DFT results

## Au3BrI2 [Imm2, No. 44]
PET-OMAD-S (machine-learned potential) results
ΔHf: 0.03 eV atom⁻¹

## NbCo2B4 [Immm, No. 71]
PET-OMat-S (machine-learned potential) results
wavenumber of the lowest-lying optical phonon at the Brillouin zone centre (negative if imaginary): 191.2 cm-1

## Cu4Si [I4/m], -1% uniaxial strain along [110]
OFR2 results
density of states N(E) averaged over approximately EF ± 0.2 eV: 0.262 states/eV per atom

## NbNiPt [Pma2, No. 28]
GGA-PBEsol results
magnetic moment per atom: 0.06 μB per atom

## Ti5Co6Cu [Immm, No. 71], uniaxial strain ε = -1.5% along [001]
EAM (force field) results
remark: doubtful: it relaxed to a cell whose proportions differ from the given one's by over 8%
strain energy per atom: 0.581 meV/atom
longitudinal stress in uniaxial tension (+) or compression (−): -0.946 GPa

## Cu4CdAl [C2/m]
GGA-PBEsol results
mass density: 8.284 g/cm³
average nearest-neighbor distance: 2.520 Å
unit cell dimension a: 9.023 Å
cell parameter along the b axis: 2.877 Å
unit-cell parameter c: 6.511 Å
β angle of the conventional unit cell: 111.0 °

## BaV5O8 [P4/m, No. 83]
PET-MAD-S 1.6 (machine-learned potential) results
volume: 10.8 Å³/atom

## CaMg3La2Pt4 [C222, No. 21]
SCAN results
density of states N(E) averaged over approximately EF ± 0.2 eV: 0.497 states/eV per atom

## PdMnO2 [R-3m]
RPA@r2SCAN results
ΔHf: -1.34 eV atom⁻¹

## C12H4F4Cl2O2 [P-1, No. 2]
HSE06+D3 results
volume: 12.9 Å³/atom

## CaPdMn [Imma, No. 74]
SevenNet-0 (machine-learned potential) results
remark: not the ground state
bulk modulus: 71 GPa

## SrB6 (strontium boride) [Pm-3m, No. 221], -2.25% [110] uniaxial strain, lateral dimensions fixed
GGA-PBEsol results
remark: without LO-TO splitting
highest phonon wavenumber at q = 0 (without LO–TO splitting): 1265 cm-1

## BaMnAl6 [P4/mmm]
HSE results
remark: doubtful: it relaxed to a cell whose proportions differ from the given one's by over 8%
wavenumber of the lowest-lying optical phonon at the Brillouin zone centre (negative if imaginary): -73.06 cm-1

## Pu3Si2 [P4/mbm, No. 127]
DFT-LDA results
density of states N(E) averaged over approximately EF ± 0.2 eV: 3.712 states/eV per atom
spin polarization near the Fermi level: 76.42 %
highest spin moment of any atom: 4.824 μ_B

## PtAgCuAl [Pmmm, No. 47]
DFT-LDA results
remark: without LO-TO splitting
highest phonon wavenumber at q = 0 (without LO–TO splitting): 276 cm-1

## C10H9IN2O [P-1, No. 2]
rVV10 results
ΔHf: -0.14 eV atom⁻¹